Relaxed structures from a DFT study of these cases:
- a Si dangling bond (backed by two Si and one Ge, a model of the Pb1 centre) with Sb in place of the Si near the interface of SiO2 on Si0.75Ge0.25(001) strained to Si
- a Si dangling bond (backed by two Si and one Ge, a model of the Pb1 centre) near the interface of SiO2 on Si0.75Ge0.25(001) strained to Si

They can include metastable forms and reference structures, such as a clean host or a free molecule. Learned potentials proposed many of the starting structures, and made any amorphous part.

A periodic cell (Ge20H5O69SbSi112, charge +2), relaxed in r2SCAN:
207
Lattice="10.8886 0 0 0 10.8886 0 0.5327 0.1803 30.2467" pbc="T T T"
O 2.802 8.214 0.14
O 8.327 2.722 0.242
Si 4.385 4.133 0.617
Si 1.64 7.12 0.562
Si 3.932 9.334 0.594
Si 1.266 1.298 0.685
Si 7.244 1.579 0.736
Si 7.435 7.391 0.735
Si 9.128 9.116 0.717
Si 9.439 3.799 0.812
Si 2.795 5.436 1.835
Si 2.82 0.06 1.941
Si 0.08 8.222 1.949
Si 5.568 8.22 1.927
Si 5.672 2.787 2.035
Si 8.307 5.543 1.951
Si 8.284 10.864 2.081
Si 0.046 2.633 2.165
Si 4.186 6.798 3.237
Si 4.201 1.424 3.299
Si 1.486 4.098 3.307
Si 1.459 9.577 3.31
Si 6.984 4.17 3.373
Si 9.684 6.828 3.356
Si 6.838 9.57 3.387
Si 9.601 1.304 3.494
Si 2.853 8.196 4.642
Si 2.865 2.779 4.697
Ge 5.519 5.471 4.728
Si 8.281 8.209 4.7
Ge 5.492 0.046 4.772
Si 8.295 2.779 4.769
Ge 0.12 5.436 4.75
Ge 0.114 10.84 4.822
Ge 1.504 1.414 6.131
Si 4.176 4.104 6.137
Ge 1.514 6.861 6.113
Ge 6.925 6.861 6.129
Si 4.137 9.527 6.121
Ge 6.91 1.433 6.156
Si 9.641 4.087 6.167
Si 9.594 9.504 6.172
Si 10.999 2.746 7.54
Si 5.531 2.784 7.544
Si 2.848 5.471 7.527
Si 8.28 5.456 7.52
Si 5.521 8.218 7.516
Si 10.985 8.18 7.526
Si 2.828 10.896 7.53
Si 8.272 10.913 7.534
Si 4.168 1.409 8.865
Si 9.619 1.399 8.897
Si 1.492 4.092 8.874
Si 6.926 4.108 8.898
Si 9.629 6.822 8.876
Si 4.179 6.856 8.894
Si 1.46 9.534 8.886
Si 6.893 9.561 8.875
Si 8.266 8.196 10.216
Si 2.855 2.77 10.269
Si 8.292 2.775 10.289
Ge 10.982 5.422 10.26
Ge 5.536 5.466 10.29
Si 2.827 8.213 10.281
Ge 5.511 10.936 10.265
Ge 10.969 10.891 10.289
Si 9.566 9.51 11.64
Ge 1.501 1.404 11.671
Ge 6.891 1.439 11.689
Si 4.181 4.099 11.698
Si 9.636 4.099 11.706
Ge 1.492 6.787 11.676
Ge 6.941 6.864 11.683
Si 4.138 9.6 11.667
Si 10.897 8.113 12.976
Si 5.525 8.273 12.993
Si 8.22 10.872 13.017
Si 5.535 2.815 13.124
Si 11.018 2.756 13.07
Si 2.858 5.427 13.122
Si 8.299 5.468 13.09
Si 2.825 10.932 13.121
Si 9.614 1.341 14.296
Si 1.358 9.457 14.27
Si 4.24 6.92 14.364
Si 6.859 9.547 14.427
Si 4.183 1.459 14.5
Si 1.518 4.017 14.506
Si 6.939 4.17 14.486
Si 9.601 6.843 14.484
Si 10.869 10.761 15.602
Si 8.34 2.716 15.719
Si 2.717 8.175 15.679
Ge 11.029 5.463 15.838
Ge 5.725 5.765 15.833
Si 8.244 8.258 15.831
Ge 5.566 0.1 15.89
Si 3.076 2.942 15.981
O 1.192 0.763 16.29
Si 4.017 9.554 16.994
Si 4.185 4.639 17.116
Si 1.77 6.602 17.144
Si 9.392 9.792 17.136
Si 7.282 1.208 17.161
Sb 10.041 3.645 17.358
O 2.699 2.287 17.516
Ge 6.899 7.186 17.495
Si 1.803 0.979 17.742
O 2.973 5.616 17.661
O 8.346 10.953 17.665
H 2.835 10.661 17.933
O 6.758 2.052 18.449
O 5.036 4.081 18.384
O 1.089 7.284 18.451
O 9.982 9.027 18.462
Si 5.305 8.578 18.655
O 0.675 0.918 18.861
Si 6.331 3.461 19.123
O 7.607 4.491 19.109
O 9.578 6.472 19.179
Si 10.624 7.728 19.213
Si 8.011 6.055 19.406
O 5.904 9.884 19.432
O 4.688 7.567 19.775
Si 11.093 1.134 20.424
O 9.481 1.073 20.648
O 5.898 3.175 20.63
O 11.052 8.157 20.704
O 0.767 2.571 20.841
O 4.727 0.832 21.015
O 7.748 6.338 20.982
Si 5.688 10.431 20.958
O 3.318 2.99 21.221
O 0.839 10.738 21.18
Si 4.548 7.699 21.404
Si 4.776 2.384 21.488
O 7.137 10.862 21.481
O 1.634 4.969 21.612
Si 8.675 0.252 21.824
Si 1.837 3.352 21.773
O 3.031 7.3 21.78
O 4.969 9.226 21.778
Si 11 9.399 21.75
O 9.428 9.718 21.988
O 5.52 6.68 22.171
Si 7.012 6.128 22.429
Si 2.361 6.052 22.577
O 7.01 4.573 22.883
O 5.258 2.545 23.019
O 0.846 9.055 23.126
O 8.736 1.069 23.203
O 1.556 2.81 23.262
O 3.532 5.227 23.329
O 7.668 7.006 23.614
O 1.373 6.589 23.727
Si 6.243 3.523 23.866
H 1.972 3.221 24.028
Si 0.675 7.936 24.278
O 10.02 7.616 24.487
Si 8.128 1.23 24.693
O 7.245 2.586 24.71
O 5.372 4.383 24.922
Si 3.947 5.13 24.885
Si 8.556 7.199 24.957
O 7.239 10.803 25.082
O 2.766 4.221 25.531
O 4.057 6.597 25.541
O 1.309 8.457 25.649
O 9.373 1.424 25.702
O 8.621 5.788 25.763
O 7.998 8.391 25.909
O 5.476 8.841 25.901
H 2.738 10.531 25.975
Si 6.914 9.581 26.112
O 0.764 2.719 26.36
Si 4.584 7.684 26.626
Si 2.138 9.393 26.679
Si 10.173 2.235 26.841
Si 2.038 3.59 26.829
O 9.346 3.59 27.201
Si 8.943 5.164 27.224
O 3.312 8.434 27.295
O 3.106 2.633 27.569
O 6.932 10.231 27.604
O 5.269 4.181 27.655
O 5.456 6.857 27.725
O 1.636 4.808 27.804
O 1.14 9.96 27.825
O 10.17 6.025 27.881
O 5.365 1.477 27.965
O 10.372 1.191 28.073
O 7.611 5.322 28.121
Si 4.554 2.843 28.243
Si 6.022 5.462 28.328
Si 6.157 0.258 28.688
Si 0.57 5.557 28.752
Si 11.026 10.776 28.792
O 9.902 9.758 29.39
O 1.357 6.772 29.48
H 7.68 7.341 29.549
O 5.116 10.206 29.508
O 7.223 0.951 29.684
O 4.397 3.137 29.836
O 10.909 4.495 29.836
H 2.31 2.413 29.928
O 5.725 5.407 29.933
O 0.913 0.358 30.132

A periodic cell (Ge20H5O69SbSi112), relaxed in r2SCAN:
207
Lattice="10.8886 0 0 0 10.8886 0 0.5327 0.1803 30.2467" pbc="T T T"
O 2.822 8.2 0.146
O 8.336 2.712 0.242
Si 4.407 4.117 0.632
Si 1.663 7.105 0.588
Si 3.943 9.322 0.622
Si 1.288 1.285 0.706
Si 9.151 9.106 0.738
Si 7.257 1.57 0.755
Si 9.451 3.782 0.831
Si 7.46 7.381 0.751
Si 2.818 5.418 1.84
Si 5.588 8.207 1.934
Si 2.835 0.044 1.963
Si 5.691 2.775 2.046
Si 8.329 5.528 1.959
Si 0.103 8.207 1.959
Si 8.299 10.853 2.086
Si 0.055 2.613 2.174
Si 4.223 1.408 3.317
Si 1.509 4.076 3.313
Si 4.211 6.779 3.25
Si 1.478 9.559 3.335
Si 7.008 4.155 3.39
Si 9.708 6.81 3.368
Si 6.86 9.555 3.399
Si 9.62 1.281 3.511
Si 2.879 8.177 4.644
Si 2.884 2.765 4.703
Ge 5.541 5.451 4.735
Si 8.305 8.192 4.702
Si 8.319 2.76 4.771
Ge 0.148 5.417 4.752
Ge 0.132 10.825 4.833
Ge 5.517 10.916 4.78
Ge 1.527 1.4 6.143
Si 4.199 4.083 6.149
Ge 1.544 6.84 6.121
Ge 6.952 6.845 6.137
Si 4.162 9.505 6.13
Ge 6.938 1.415 6.167
Si 9.671 4.064 6.169
Si 9.618 9.482 6.183
Si 0.135 2.732 7.549
Si 5.556 2.762 7.542
Si 8.313 5.434 7.511
Si 2.877 5.453 7.532
Si 5.551 8.199 7.519
Si 11.013 8.158 7.523
Si 2.852 10.877 7.522
Si 8.3 10.892 7.538
Si 4.192 1.384 8.862
Si 9.646 1.377 8.908
Si 1.521 4.077 8.886
Si 6.959 4.088 8.89
Si 4.212 6.837 8.903
Si 9.66 6.795 8.872
Si 1.486 9.518 8.881
Si 6.923 9.54 8.886
Si 8.303 8.166 10.208
Si 2.891 2.745 10.259
Si 8.306 2.752 10.286
Ge 5.584 5.445 10.279
Ge 11.012 5.411 10.266
Si 2.858 8.205 10.272
Ge 5.529 10.914 10.263
Ge 11.003 10.867 10.285
Si 9.602 9.479 11.631
Ge 1.541 1.378 11.668
Ge 6.896 1.42 11.696
Si 4.231 4.074 11.68
Si 9.662 4.072 11.699
Ge 1.522 6.798 11.674
Ge 6.983 6.84 11.689
Si 4.172 9.573 11.682
Si 11.045 2.722 13.036
Si 10.944 8.121 13.001
Si 5.564 8.24 12.997
Si 8.226 10.822 12.974
Si 2.926 5.432 13.059
Si 8.34 5.442 13.091
Si 2.864 10.916 13.13
Si 5.542 2.789 13.154
Si 9.614 1.286 14.227
Si 1.425 9.448 14.316
Si 1.573 4.046 14.393
Si 4.278 6.886 14.371
Si 6.887 9.532 14.43
Si 6.982 4.14 14.496
Si 9.649 6.821 14.488
Si 4.19 1.429 14.56
Si 10.893 10.766 15.585
Si 8.374 2.634 15.662
Si 2.82 8.176 15.69
Ge 11.14 5.445 15.753
Si 8.277 8.23 15.818
Ge 5.777 5.74 15.85
Ge 5.582 10.923 15.902
Si 3.029 2.978 15.952
O 1.042 0.944 16.279
Si 7.291 1.182 17.135
Si 4.202 4.617 17.092
Si 1.817 6.606 17.104
Si 3.959 9.625 17.09
Si 9.418 9.78 17.108
Sb 9.916 3.802 17.366
Si 0.827 1.996 17.489
O 2.326 2.628 17.456
Ge 6.938 7.188 17.512
O 3.019 5.627 17.644
O 8.367 10.935 17.652
H 3.02 10.551 17.783
O 6.802 2.06 18.425
O 4.996 4.011 18.379
O 1.082 7.232 18.415
O 9.992 9.006 18.439
Si 5.329 8.571 18.615
O 0.391 1.123 18.785
Si 6.3 3.429 19.128
O 7.507 4.514 19.227
O 9.578 6.47 19.235
Si 10.635 7.708 19.181
Si 8 6.063 19.418
O 5.929 9.857 19.465
O 4.734 7.541 19.758
Si 10.945 1.218 20.365
O 5.829 3.085 20.617
O 9.348 1.152 20.7
O 11.083 8.165 20.667
O 0.662 2.616 20.87
O 4.643 0.773 21.049
O 7.747 6.386 21.004
Si 5.644 10.4 20.971
O 0.732 10.794 21.043
O 3.245 2.957 21.254
Si 4.549 7.665 21.369
Si 4.703 2.332 21.485
O 1.588 4.973 21.615
Si 10.958 9.443 21.65
O 7.051 10.883 21.576
O 3.023 7.277 21.731
Si 8.608 0.247 21.84
Si 1.766 3.353 21.785
O 4.946 9.184 21.793
O 9.373 9.709 21.888
O 5.491 6.645 22.185
Si 6.996 6.12 22.42
Si 2.323 6.07 22.551
O 6.993 4.552 22.856
O 5.205 2.53 23.014
O 0.801 9.148 23.05
O 8.749 0.983 23.264
O 1.48 2.838 23.287
O 3.468 5.237 23.338
O 7.639 6.975 23.637
O 1.333 6.667 23.672
Si 6.211 3.507 23.831
H 1.944 3.236 24.031
Si 0.646 8.028 24.201
O 9.989 7.714 24.445
Si 8.101 1.215 24.719
O 7.217 2.57 24.678
O 5.351 4.381 24.891
Si 3.924 5.125 24.875
Si 8.559 7.216 24.945
O 7.2 10.804 25.132
O 2.758 4.209 25.542
O 4.044 6.587 25.543
O 1.303 8.55 25.564
O 9.329 1.439 25.747
O 8.708 5.812 25.753
O 7.97 8.376 25.92
O 5.448 8.837 25.936
H 2.78 10.562 26.006
Si 6.891 9.567 26.145
O 0.758 2.704 26.382
Si 4.548 7.672 26.637
Si 2.125 9.42 26.653
Si 2.036 3.579 26.842
Si 10.159 2.243 26.869
O 9.353 3.612 27.218
Si 8.964 5.19 27.227
O 3.256 8.415 27.276
O 3.111 2.627 27.578
O 5.28 4.167 27.648
O 6.928 10.202 27.641
O 5.405 6.845 27.747
O 1.631 4.802 27.807
O 1.108 9.977 27.784
O 10.178 6.037 27.921
O 5.37 1.461 27.963
O 10.357 1.202 28.102
O 7.6 5.362 28.07
Si 4.565 2.832 28.248
Si 6.016 5.457 28.326
Si 6.156 0.249 28.713
Si 0.581 5.547 28.779
Si 11.028 10.781 28.799
O 9.92 9.757 29.405
O 1.38 6.755 29.5
O 5.107 10.209 29.529
H 7.708 7.33 29.562
O 7.224 0.953 29.692
O 4.422 3.125 29.837
O 10.925 4.47 29.845
O 5.753 5.383 29.931
H 2.342 2.412 29.965
O 0.959 0.352 30.11

A periodic cell (Ge20H5O69SbSi112), relaxed in HSE06:
207
Lattice="10.8886 0 0 0 10.8886 0 0.5327 0.1803 30.2467" pbc="T T T"
O 2.829 8.195 0.174
O 8.333 2.717 0.272
Si 4.414 4.128 0.641
Si 1.671 7.101 0.609
Si 3.948 9.318 0.646
Si 1.293 1.276 0.717
Si 7.256 1.571 0.773
Si 7.47 7.383 0.782
Si 9.16 9.111 0.759
Si 9.449 3.783 0.855
Si 2.83 5.424 1.859
Si 2.829 0.034 1.98
Si 8.331 5.528 1.985
Si 0.107 8.203 1.974
Si 5.594 8.206 1.954
Si 5.687 2.774 2.056
Si 8.3 10.855 2.1
Si 0.061 2.608 2.182
Si 4.218 1.408 3.324
Si 1.515 4.073 3.318
Si 4.215 6.782 3.267
Si 7.005 4.153 3.401
Si 9.71 6.812 3.382
Si 1.478 9.552 3.351
Si 6.864 9.556 3.411
Si 9.621 1.283 3.521
Si 2.885 2.765 4.71
Ge 5.542 5.45 4.747
Si 2.881 8.176 4.656
Si 8.307 8.194 4.71
Ge 5.515 0.029 4.785
Si 8.32 2.761 4.777
Ge 0.152 5.414 4.758
Ge 0.13 10.824 4.842
Ge 1.526 1.402 6.148
Ge 1.545 6.838 6.128
Ge 6.953 6.846 6.144
Si 4.162 9.506 6.137
Ge 6.938 1.416 6.171
Si 4.197 4.083 6.156
Si 9.671 4.064 6.173
Si 9.615 9.482 6.191
Si 5.555 2.763 7.543
Si 8.314 5.434 7.513
Si 2.877 5.452 7.538
Si 5.55 8.202 7.522
Si 11.011 8.159 7.525
Si 2.852 10.877 7.525
Si 8.299 10.892 7.541
Si 11.02 2.734 7.552
Si 4.19 1.387 8.86
Si 9.642 1.38 8.906
Si 1.519 4.077 8.886
Si 6.959 4.089 8.887
Si 4.21 6.84 8.902
Si 9.658 6.797 8.87
Si 1.484 9.518 8.877
Si 6.922 9.542 8.886
Si 8.302 8.168 10.203
Si 2.889 2.747 10.254
Si 8.303 2.753 10.282
Ge 5.583 5.446 10.273
Ge 11.01 5.415 10.263
Si 2.854 8.207 10.267
Ge 5.527 10.916 10.259
Ge 11 10.868 10.278
Si 9.598 9.481 11.623
Ge 1.539 1.379 11.66
Ge 6.89 1.424 11.694
Si 4.226 4.076 11.671
Si 9.656 4.075 11.689
Ge 1.518 6.803 11.672
Ge 6.98 6.842 11.682
Si 4.165 9.576 11.674
Si 11.039 2.724 13.02
Si 10.94 8.13 12.995
Si 5.556 8.242 12.983
Si 8.222 10.821 12.965
Si 5.532 2.793 13.147
Si 2.924 5.433 13.05
Si 8.336 5.443 13.08
Si 2.861 10.917 13.122
Si 9.613 1.288 14.209
Si 1.424 9.454 14.311
Si 1.566 4.045 14.373
Si 4.274 6.889 14.357
Si 6.878 9.531 14.414
Si 4.181 1.431 14.549
Si 6.976 4.143 14.48
Si 9.641 6.826 14.471
Si 8.37 2.636 15.637
Si 10.884 10.772 15.57
Ge 11.135 5.448 15.726
Si 2.82 8.177 15.678
Ge 5.774 5.745 15.835
Si 8.261 8.225 15.799
Si 3.013 2.98 15.935
Ge 5.577 10.922 15.885
O 1.016 0.943 16.29
Si 7.288 1.186 17.112
Si 4.193 4.616 17.069
Si 1.813 6.603 17.084
Si 3.962 9.622 17.08
Si 9.402 9.777 17.076
Sb 9.901 3.816 17.327
O 2.305 2.638 17.433
Si 0.806 2.015 17.479
Ge 6.933 7.185 17.506
O 3.014 5.627 17.619
O 8.362 10.936 17.619
H 3.021 10.548 17.767
O 4.997 4.008 18.346
O 6.801 2.066 18.397
O 1.07 7.227 18.389
O 9.983 8.994 18.395
Si 5.326 8.575 18.615
O 0.369 1.174 18.79
Si 6.294 3.429 19.104
O 7.502 4.51 19.209
O 9.575 6.473 19.229
Si 10.628 7.712 19.154
Si 8.002 6.053 19.41
O 5.918 9.864 19.459
O 4.742 7.55 19.764
Si 10.936 1.248 20.37
O 5.812 3.088 20.588
O 11.08 8.193 20.628
O 9.344 1.182 20.718
O 0.657 2.638 20.887
O 4.638 0.78 21.04
O 7.752 6.363 20.997
Si 5.64 10.411 20.962
O 0.723 10.815 21.026
O 3.239 2.961 21.259
Si 4.564 7.678 21.373
Si 4.698 2.338 21.471
O 1.598 4.983 21.635
Si 10.95 9.461 21.619
O 7.049 10.894 21.557
O 3.042 7.28 21.735
Si 8.601 0.257 21.835
Si 1.768 3.365 21.797
O 4.947 9.199 21.79
O 9.366 9.721 21.856
O 5.519 6.677 22.194
Si 7.014 6.124 22.422
Si 2.332 6.087 22.561
O 6.981 4.563 22.867
O 5.209 2.536 22.993
O 0.785 9.162 23.019
O 8.735 0.962 23.273
O 1.485 2.847 23.296
O 3.469 5.26 23.357
O 7.69 6.968 23.627
O 1.335 6.699 23.665
Si 6.202 3.506 23.827
H 1.934 3.248 24.044
Si 0.656 8.064 24.189
O 10.01 7.75 24.483
Si 8.095 1.217 24.724
O 7.208 2.566 24.665
O 5.333 4.356 24.895
Si 3.921 5.126 24.89
Si 8.579 7.23 24.951
O 7.197 10.815 25.16
O 1.346 8.614 25.522
O 2.744 4.226 25.555
O 4.064 6.58 25.562
O 9.328 1.462 25.737
O 8.733 5.833 25.767
O 7.962 8.384 25.913
O 5.447 8.838 25.961
H 2.814 10.601 26.071
Si 6.887 9.572 26.162
O 0.763 2.702 26.398
Si 4.549 7.67 26.655
Si 2.138 9.44 26.66
Si 10.159 2.246 26.869
Si 2.036 3.583 26.855
O 9.363 3.621 27.22
Si 8.976 5.199 27.236
O 3.249 8.409 27.276
O 3.123 2.641 27.581
O 5.303 4.163 27.664
O 6.919 10.204 27.659
O 1.624 4.79 27.831
O 5.401 6.842 27.766
O 1.094 9.964 27.782
O 10.187 6.035 27.943
O 5.365 1.462 27.998
O 10.347 1.188 28.087
O 7.608 5.375 28.068
Si 4.571 2.841 28.263
Si 6.027 5.459 28.338
Si 6.156 0.251 28.736
Si 0.583 5.542 28.804
Si 11.026 10.778 28.798
O 9.928 9.76 29.428
O 1.392 6.739 29.526
H 7.724 7.323 29.595
O 5.117 10.211 29.561
O 7.226 0.955 29.712
O 4.411 3.151 29.844
O 10.919 4.478 29.873
O 5.771 5.381 29.942
H 2.38 2.402 29.997
O 0.967 0.368 30.093
